* Ruddlesden-Popper Sr3Ti2O7 with 1 La for Sr and 1 Na for Sr in 2 formula units, lowest arrangement found, stress-free, space group P1, the ideal Ruddlesden-Popper cell's axes a ≤ b: PBEsol on r²SCAN+rVV10 geometries (remark: not checked against measurements) average Born effective charge of O along the a axis -3.00 e, average Born dynamical charge of O along b -3.01 e, average c-axis Born charge of oxygen -2.67 e
* gaseous Ti(OMe)3(SMe)⁺, doublet, cation of: (methanethiolato)trimethoxotitanium: ωB97X-D3(BJ) shortest Ti–O bond length (central atom to ligand) 1.733 Å, longest center-to-ligand Ti–O distance 1.745 Å, Ti–S separation 2.486 Å, O-Ti-O bond angle (min.) 115 deg, θ_max(O–Ti–O) 116 deg, smallest O–Ti–S bond angle 102 deg
* La₂CCl in R3̄m, no. 166, r2SCAN-relaxed structure: HSE06 hybrid DFT mean Fermi velocity v_F 6.39 ×10⁵ m/s
* clean (100) surface of TiN, pyridine adsorbed, cell footprint 1.16 nm², gas pressure set to 10 Pa: transition-state theory on optB88-vdW//r²SCAN+rVV10 (remark: not checked against measurements) log10 θ_eq of the intact molecule at 250 °C, neglecting reactions -3.8